Calculated properties

SbCl5 [P21/c], at 2 GPa by vdW-DF3-opt2 => calculated lowest direct bandgap 1.576 eV
AlGaPAs [No. 156] by DD-PBE0 => calculated lowest direct bandgap 1.691 eV
Cd₅Zn₃Cs₂P₂As₄ [No. 42] by r2SCAN => calculated lowest direct bandgap 0.468 eV
AgYSrSe₃ [No. 63], +0.5% biaxial strain in the (100) plane by HSE06 => calculated lowest direct bandgap 2.443 eV